La3Pd3Ge in Imm2, (010) surface, 6.5 Å film by HSE06 -> workfunction 3.10 eV
Ta3Cr, (110)-oriented film, ~9 Å thick by HSE06 -> workfunction 4.77 eV
(001) PdNi2Sn4 surface in C2/m, 10.1 Å thick film by BEEF-vdW -> workfunction 4.47 eV
(100) BaMnRhP2 surface in I-4m2, 3.9 Å thick film by PBEsol -> workfunction 4.34 eV
(110) CaAuAgIn surface in F-43m, 7.3 Å thick film by r2SCAN -> workfunction 3.54 eV
(110) Sc3Au2Cu surface in P4/mmm, 11.7 Å thick film by PBEsol -> workfunction 3.71 eV
(11-20) RuIrNi2Al4 surface in R-3m, 10.4 Å thick film by r2SCAN -> workfunction 4.93 eV
(010) IrRh2In3 surface in Cmmm, 6.6 Å thick film by HSE06 -> workfunction 4.54 eV
(110) TiWN surface in I41md, 4.5 Å thick film by PBEsol -> workfunction 3.82 eV
IrNi3Se8 in P-3m1, 2D sheet, thickness of 3 layers by rVV10 -> workfunction 5.32 eV
WMo2Ru3 in P-6m2, (11-20) surface, 5.5 Å film by PBEsol -> workfunction 4.46 eV
(11-20) SrYPt2P2 surface in P-3m1, 8.2 Å thick film by r2SCAN -> workfunction 3.91 eV